DFT results

1. clean copper (111) surface, reaction HfCl4 → HfCl3* + Cl* at a full inhibitor layer of acetic acid (bound by AcOH → C2H3O2* + ½ H2; 6.7 per nm²), 1.48 nm² surface unit cell, gas-phase pressure of 10 Pa: transition-state theory on optB88-vdW//r2SCAN+rVV10 (remark: not checked against measurements; from a constrained structure, not a true saddle; the inhibitors move aside, over an unknown barrier; the top may be a constrained point on the way into the layer; with estimated vibrations) log10 of the reverse rate constant in s⁻¹ (250 °C) 0.1
2. bare cubic TaN(100), distorted, MoCl5 adsorbed on a full inhibitor layer of bis(dimethylamino)dimethylsilane (bound by SiMe2(NMe2)2 → SiC4H12N* + C2H6N*; 1.3 per nm²), 1.54 nm² cell, gas at 10 Pa: transition-state theory on rev-vdW-DF2//r2SCAN+rVV10 (remark: not checked against measurements; its electronic state is in doubt; the ideal slab's distortion is peculiar to this cell; with estimated vibrations) log10 of the equilibrium fractional coverage by the intact molecule, ignoring reactions (400 °C) 0.0